Computed values

## amorphous indium gallium zinc oxide with an atomic ratio of In:Ga:Zn = 1:4:1, In atom (with a share of the trapped electrons; neighbours O at 2.25, 2.30, 2.31, 2.40 and 2.64 Å; nearest metal Zn at 3.27 Å; 2.5 Å from the defect) at an O vacancy holding one H (charge -1; as H on metal; the missing O was bonded to 1 In, 1 Ga and 1 Zn; nearest metals Zn at 2.2 Å, Ga at 2.2 Å, In at 2.5 Å, Ga at 2.8 Å and Zn at 3.1 Å)
HSE06 on r2SCAN geometries results
remark: such values missed their lab check, which had only other elements; a learned potential made the glass; it may ionize in a larger cell; metals trap two of the electrons, and in HSE06 such forms are almost never as stable as charge +1
nuclear quadrupole interaction constant C_Q(¹¹⁵In): 176 MHz
electric field gradient asymmetry parameter: 0.41

## near-interface Si vacancy in Si4O5N2/Si(001), Si region, 3.4 Å from interface no. 1, 4 Si in the site's first coordination shell, ε_F at the Si valence band top, atoms exchanged with elemental Si
HISS results
remark: one site in one model; a nearby site is lower; a lower state of another sort isn't counted; not checked against measurements
defect formation energy in charge state +2: 4.50 eV
defect formation energy in charge state +1: 4.44 eV
defect formation energy in charge state -1: 5.71 eV

## N2H4* → NH2NH* + H* step on iridium(111) carrying 2.5 preadsorbed N,N'-dimethylacetamidinate (Me-amd) ligands per nm², 1.61 nm² cell, Me-amd: N,N'-dimethylacetamidinate
r2SCAN+rVV10//rev-vdW-DF2 results
remark: the same calculation in rev-vdW-DF2 missed its lab check on clean surfaces' barriers
E_a from the adsorbed reactant: 0.71 eV
activation energy of the reverse reaction from the separately adsorbed products: 1.04 eV

## a 3-layer stack of α-In2Se3-type Ga2Se3 (fourfold side up) in AcBbA BaCcB CbAaC stacking, sites lettered from the bottom, anions in capitals
rev-vdW-DF2 results
remark: not checked against measurements; rough, as the gap is nearly or fully closed
electrostatic potential offset between vacuum plateaus (top minus bottom): 2083.1 mV
out-of-plane 2D polarization (positive upward): 18.444 pC/m

## m-ZrO2, Ta-for-Zr substitution adjacent to a Mg-for-Zr substitution, charge 0, spin 1/2, about C1 symmetry, nucleus: O with 2 Zr at 2.02 Å and 1 Mg at 2.12 Å, 2.73 Å from the atom with the most spin
HSE results
remark: this charge is never the stable one
¹⁷O HFC principal value A_ii (lowest in magnitude): -0.02 MHz
¹⁷O HFC principal value A_ii (second largest in magnitude): -0.17 MHz
largest-magnitude principal value of the ¹⁷O hyperfine tensor: -17.4 MHz
core-polarization contribution to the ¹⁷O isotropic hyperfine coupling constant: 4.64 MHz

## ZrSiO4 (#141), Re-for-Zr substitution
HSE results
Re–O nearest-neighbour bond length for charge +3: 1.93 Å
distance of the Re atom from the lattice site, charge +3: 0.00 Å
Re–O nearest-neighbour bond length for charge +2: 2.01 Å
distance of the Re atom from the lattice site, charge +2: 0.00 Å
Re–O nearest-neighbour bond length for charge +1: 1.99 Å
distance of the Re atom from the lattice site, charge +1: 0.18 Å

## one Ag interstitial in carbon-doped oxide (SiCOH) with a methyl-to-Si ratio of 1/3, E_F − E_VBM = E_g/2
r2SCAN+rVV10 on r2SCAN geometries results
remark: not checked against measurements; the glass is a bond-switching model
most stable charge state: 1 e

## gas-phase reaction Hf(CH3)2Cp2 + Si(OH)3(Si(OH)3) → Hf(Si(OH)3)(CH3)2Cp + Si(OH)3(cyclo[CHCHCHCHCH]), second reactant: a molecular model of an oxygen vacancy, which is an Si-Si bond; surface modeled: silica
PW6B95-D3(BJ)//ωB97X-D3(BJ) results
remark: not checked against measurements; the saddle lies below the separated products; another of the model's groups binds in the highest saddle, which may lie too low; part of the path wasn't followed, so the barrier may be higher; a far lower saddle may exist
H(TS) − H(separated reactants) at 298 K on the singlet (S = 0) surface: 123.2 kJ/mol